- tetragonal Ca$_2$Ga$_3$HfPt$_4$ (P-4m2), neutral native Hf interstitial, 30 atoms per supercell, pure elements as reference: r2SCAN+SOC (remark: doubtful: it includes the strain energy of another functional's geometry) E$_{form}$ 2.63 eV
- monoclinic Cd$_2$Pb$_4$SnTe$_7$ (Cm), neutral Cd-on-Pb antisite defect (site 2 of 4), 42 atoms per supercell, pure elements as reference: GGA-PBEsol E$_{form}$ 0.24 eV
- rhombohedral CSi$_3$Sn (R3m), neutral Si vacancy (site 1 of 6), 40 atoms per supercell, pure elements as reference: optB88-vdW (remark: doubtful: it includes the strain energy of another functional's geometry) E$_{form}$ 1.84 eV
- hexagonal BiK$_2$Na (P6$_3$/mmc), neutral Bi vacancy, 32 atoms per supercell, pure elements as reference: PET-OMat-S (machine-learned potential) E$_{form}$ 2.19 eV
- rhombohedral Al$_6$AuGe$_4$La$_2$ (R-3m), neutral Au vacancy, 52 atoms per supercell, pure elements as reference: PET-OMAD-S (machine-learned potential) E$_{form}$ 2.96 eV
- triclinic AsBa$_2$GaO (P-1), neutral As vacancy, 30 atoms per supercell, pure elements as reference: SCAN (remark: doubtful: it includes the strain energy of another functional's geometry) E$_{form}$ 3.12 eV
- Hg4SSe2Te (I-42m), neutral H interstitial, 32-atom cell, from the pure elements: optB88-vdW (remark: doubtful: it includes the strain energy of another functional's geometry) E$_{form}$ 0.73 eV
- monoclinic C$_3$Cr$_2$La$_2$ (C2/m), neutral N in an interstitial position, 28 atoms per supercell, pure elements as reference: HSE (remark: doubtful: it includes the strain energy of another functional's geometry) E$_{form}$ -0.53 eV
- Rb2PdBr4Cl2 (I4/mmm), neutral Cl vacancy, 36-atom cell, from the pure elements: SevenNet-l3i5 (machine-learned potential) E$_{form}$ 0.65 eV
- Mg2Ga5 (I4/mmm), neutral Ga vacancy (8-fold site), 28-atom cell, Mg-rich: HSE (remark: doubtful: it includes the strain energy of another functional's geometry) E$_{form}$ 1.07 eV
- Ba4CaF10 (I4/m), neutral Ca-on-Ba antisite, 30-atom cell, from the pure elements: r2SCAN+D3(BJ)-ATM E$_{form}$ 0.29 eV
- Au4InBiSb2 (I4/mmm), neutral Sb vacancy, 32-atom cell, from the pure elements: r²SCAN E$_{form}$ 1.03 eV
- monoclinic MoNb$_2$S$_8$Ta (Cm), neutral Ta-on-Nb antisite defect (site 2 of 2), 24 atoms per supercell, pure elements as reference: r2SCAN+D3(BJ) E$_{form}$ 0.00 eV
- rhombohedral Ta$_2$W$_3$ (R-3m), neutral W vacancy (next to 6 Ta and 2 W), Ta-rich environment, 35 atoms per supercell: HSE (remark: doubtful: it includes the strain energy of another functional's geometry) E$_{form}$ 3.41 eV
- La2ZrO5 (Cmcm), neutral Li interstitial, 32-atom cell, from the pure elements: AM05 (remark: doubtful: it includes the strain energy of another functional's geometry) E$_{form}$ 0.41 eV
- tetragonal Ge$_2$Ni$_2$Yb (I4/mmm), neutral B in an interstitial position, 25 atoms per supercell, pure elements as reference: r²SCAN E$_{form}$ 1.51 eV